Calculated properties

Na4RhPu3S8 (R-3m) was studied in DFT-r2SCAN, where its net magnetization equals 0.49 T.

LaFe5P3 (Cmcm) was studied in DFT-r2SCAN, where its net magnetization equals 1.12 T and its degree of spin polarisation at the Fermi energy equals -17 %.

Zr₄Zn₃ (I4/mmm, #139) was studied in DFT-r2SCAN, where its net magnetization equals 0.049 T and its degree of spin polarisation at the Fermi energy equals 18 %.

Nb₈Mn (I4/mmm, #139) was studied in DFT-r2SCAN, where its net magnetization equals 0.13 T and its degree of spin polarisation at the Fermi energy equals -20 %.

Bi2CuF12 (P-1) was studied in r2SCAN+rVV10, where its net magnetization equals 0.059 T.

Within DFT-r2SCAN, Ni₃Cu (I4/mmm, #139) is found to have a net magnetization of 0.48 T and a degree of spin polarisation at the Fermi energy of -69 %.

Within DFT-r2SCAN, CuNiSe2 (Pc) is found to have a net magnetization of 0.11 T and a degree of spin polarisation at the Fermi energy of -1 %.

Within DFT-r2SCAN, Na2Cr2TiSe6 (C2/m) is found to have a net magnetization of 0.28 T.

HgTiVI₆ (P312, #149) was studied in r2SCAN+U+rVV10, where its net magnetization equals 0.099 T.

Within DFT-r2SCAN, MnPt₁₂Sn₃ (P4/mmm, #123) is found to have a net magnetization of 0.24 T and a degree of spin polarisation at the Fermi energy of 6 %.

NaPuWMoO₈ (I4̄, #82) was studied in r2SCAN+U, where its net magnetization equals 0.36 T.

Ba₆SrIr (C2/c, #15) was studied in DFT-r2SCAN, where its net magnetization equals 0.021 T and its degree of spin polarisation at the Fermi energy equals -11 %.